According to HSEsol, ordered ZnTe0.25S0.75 in No. 31 has a calculated band gap of 2.81 eV.